Calculated properties

crystal & case & method & remark & ¹⁷O quadrupolar coupling constant C_Q [MHz] \\
\hline
amorphous oxide of Ga and Zn in the atomic ratio 1:2 & O atom (bonded to 2 Ga and 1 Zn at 1.86 to 2.10 Å), melt-quench model no. 6, without defects & HSE06 on r2SCAN geometries & such values missed their lab check; a learned potential made the glass & 6.44 \\